First-principles data

formula; case; method; remark; dissociation energy at 0 K [eV]
dissociation of HfOBr2⁻ into HfOBr and Br⁻ in the gas phase; -; ωB97M-V//ωB97X-D3(BJ); not checked against measurements; 3.25
gas-phase dissociation Ru(CO)3(CNMe)⁺ → Ru(CO)2(CNMe) + CO⁺; CNMe: methyl isocyanide; ωB97M-V//ωB97X-D3(BJ); "not checked against measurements; far from the other functionals"; 9.52
the gas-phase dissociation Ta(NtBu)(NEt2)3⁺ → Ta(NtBu)(NEt2)2⁺ (rearranged) + NEt2; -; ωB97M-V//ωB97X-D3(BJ); not checked against measurements; 2.73
gas-phase dissociation Ga(hfac)⁻ → Ga + hfac⁻; hfac: hexafluoroacetylacetonato; ωB97M-V//ωB97X-D3(BJ); not checked against measurements; 2.36
gas-phase fragmentation [TiH2Cl2]⁺ (rearranged structure) → [TiHCl2]⁺ + H; -; ωB97M-V//ωB97X-D3(BJ); "not checked against measurements; a ground state's spin is unsure"; 3.13
gas-phase dissociation LaCp⁺ → La⁺ + Cp; -; ωB97M-V//ωB97X-D3(BJ); "not checked against measurements; an atom's spin-orbit lowering may be too small"; 4.82
gas-phase dissociation HfH(NMe2)⁺ → HfH⁺ + NMe2; -; ωB97M-V//ωB97X-D3(BJ); "not checked against measurements; spin-contaminated"; 4.44
unimolecular decomposition of the free SbClBr2 cation to Cl + SbBr2⁺; -; ωB97M-V//ωB97X-D3(BJ); not checked against measurements; 1.46
unimolecular decomposition of the free LaCl2I cation to Cl + LaClI⁺; -; ωB97M-V//ωB97X-D3(BJ); not checked against measurements; 2.22
dissociation of gaseous SiF3(OSiH3)⁻ into SiF3 and SiH3O⁻; -; ωB97M-V//ωB97X-D3(BJ); "not checked against measurements; the ion is at best metastable"; 2.48
SH elimination from gaseous Si(SH)4⁺ yielding Si(SH)3⁺; -; ωB97M-V//ωB97X-D3(BJ); not checked against measurements; 1.27
gas-phase dissociation IrMeF2⁻ → IrF2 + CH3⁻; -; ωB97M-V//ωB97X-D3(BJ); not checked against measurements; 4.54
cleavage of free CrOBr2⁺ into CrBr2 and O with the charge retained on the O fragment; -; ωB97M-V//ωB97X-D3(BJ); "not checked against measurements; unsure, as CCSD(T) disagrees; spin-contaminated"; 7.77
the gas-phase dissociation HCOOH⁺ → HOCH + O⁺; parent molecule: formic acid; ωB97M-V//ωB97X-D3(BJ); not checked against measurements; 10.16
NH2 elimination from gaseous NbO(NH2)2⁺ yielding NbO(NH2)⁺; -; ωB97M-V//ωB97X-D3(BJ); not checked against measurements; 4.32
gas-phase dissociation PhCN⁻ → Ph + CN⁻; parent molecule: benzonitrile; ωB97M-V//ωB97X-D3(BJ); not checked against measurements; 1.93
gas-phase dissociation ZrF(NMe2)⁺ → ZrF⁺ + NMe2; -; ωB97M-V//ωB97X-D3(BJ); not checked against measurements; 4.43
ZrHCl2⁻ + H dissociation channel of isolated ZrH2Cl2⁻; -; ωB97M-V//ωB97X-D3(BJ); "not checked against measurements; a ground state's spin is unsure"; 3.13
gas-phase dissociation FeCpH(CO)⁺ (rearranged) → FeCp(CO) + H⁺; -; ωB97M-V//ωB97X-D3(BJ); not checked against measurements; 8.84
the gas-phase dissociation B(CH2tBu)Cl2⁺ → BCl2 + CH2tBu⁺ (rearranged); -; ωB97M-V//ωB97X-D3(BJ); not checked against measurements; 0.98
the gas-phase dissociation ZnMe(SMe)⁻ → Zn(SMe) + CH3⁻; -; ωB97M-V//ωB97X-D3(BJ); "not checked against measurements; the ion is at best metastable"; 3.06
gas-phase dissociation Co(NMe2)2⁻ → Co(NMe2) + NMe2⁻; -; ωB97M-V//ωB97X-D3(BJ); "not checked against measurements; a ground state's spin is unsure; spin-contaminated"; 3.55
fragmentation of gaseous GaS⁺ to Ga⁺ and neutral S; -; ωB97M-V//ωB97X-D3(BJ); not checked against measurements; 0.58
gas-phase dissociation SeEtCl⁻ → SeCl + C2H5⁻; -; ωB97M-V//ωB97X-D3(BJ); not checked against measurements; 4.27